Y2Sc2Ge2O (space group #139) by r2SCAN -> n(Ge 4p) per atom summed over filled states 3.4, centroid of the occupied Ge 4p PDOS (EF = 0) -2.49 eV, n(O 2p) per atom summed over filled states 4.9, centroid of the occupied O 2p PDOS (EF = 0) -6.75 eV
MnHCO3 (space group P21/c) by r2SCAN+U+rVV10 shifted to the HSE06 gap -> direct absorption onset at α = 1 μm⁻¹ 3.28 eV, computed absorption edge offset above Eg 0.12 eV, direct absorption onset at α = 10 μm⁻¹ 5.88 eV, α at 589 nm (direct transitions only) 0.00 per μm, ideal solar cell efficiency for a 0.5 μm thick absorber with direct absorption only 1.8 %
ScRu6Ge6 (space group #191) by r2SCAN -> n(Sc 3d) per atom summed over filled states 1.8, centroid of the occupied Sc 3d PDOS (EF = 0) -2.52 eV, n(Ru 4d) per atom summed over filled states 7.4, centroid of the occupied Ru 4d PDOS (EF = 0) -2.66 eV, n(Ge 4s) per atom summed over filled states 1.4, centroid of the occupied Ge 4s PDOS (EF = 0) -9.30 eV
CaAgBr4 (space group P21/c) by r2SCAN+rVV10 -> hole effective mass along b 2.7 m_0, hole effective mass at 7° from [101] 8.8 m_0, hole effective mass at 25 degrees from the crystallographic a direction 18 m_0